interface of AlAsSb (Sb fraction 0.5625) with InGaAs (In fraction 0.375) grown on InP(110) | HSE06 + spin-orbit coupling | CBM of In0.375Ga0.625As relative to AlAs0.4375Sb0.5625 -0.828 eV | VBM of AlAs0.4375Sb0.5625 relative to In0.375Ga0.625As 0.004 eV | calculated energy gap of AlAs0.4375Sb0.5625 1.399 eV | calculated energy gap of In0.375Ga0.625As 0.575 eV